AlPa3 (space group I4/mmm), (1 1 0) surface plane by r²SCAN+rVV10 => work function 3.7 eV
Au4Sc (space group I4/m), (3 0 1) surface plane by DFT (r2SCAN) => work function 4.3 eV
Mg2ThGe2 (space group P4/mmm), (1 1 1) surface plane by DFT (r2SCAN) => work function 3.9 eV
OsSc2Li (space group Fm-3m), (1 1 1) surface plane, alternative slab cut by DFT (r2SCAN) => work function 2.9 eV
Sc2Au2Sn (space group P4/mbm), (310) surface by DFT (r2SCAN) => work function 4.1 eV
Heusler AlZrCu2 (space group Fm-3m), (2 2 1) surface plane by r²SCAN+rVV10 => work function 3.8 eV
Os2ZrHf (space group Fm-3m), (1 0 0) surface plane by DFT (r2SCAN) => work function 3.4 eV
AlB2-type ZrB2 (space group P6/mmm), (10-12) surface by r²SCAN+rVV10 => work function 4.0 eV; vs experiment: ZrB2 (P6/mmm): work function = 3.7 eV (probably effective work function, thermionic emission)
AuSc2 (space group Pnma), (2 0 1) surface plane by DFT-LDA => work function 3.6 eV